DFT results

CrTiN2 (P4/mmm), -2% uniaxial strain along [001]
functional: PBE
density of states within about 0.2 eV of the Fermi energy: 0.344 states/eV per atom
average electron speed at the Fermi level: 5.305 10⁵ m/s
spin polarization around the Fermi energy: -12.62 %
maximum site-projected spin moment: 2.279 μB
strain energy: 7.625 meV per atom
σ (uniaxial, tension positive): -12.78 GPa

ordered MnSe0.5Te0.5 (C222, no. 21), +2% uniaxial strain along [001]
functional: MACE-MPA-0+D3(BJ) (machine-learned potential)
remark: doubtful
cell volume per atom: 28.2 Å³/atom